Calculated properties

At the DFT (PBEsol) level, Hg3S2Se in Cmc21 shows a GH of 14.94 GPa, an aggregate Young's modulus Y (VRH) of 41.20 GPa, a ν_VRH of 0.379, a vL (polycrystal) of 3.137 km s⁻¹, a transverse elastic wave velocity in the polycrystal of 1.385 km s⁻¹ and a ΘD (elastic) of 156.2 K.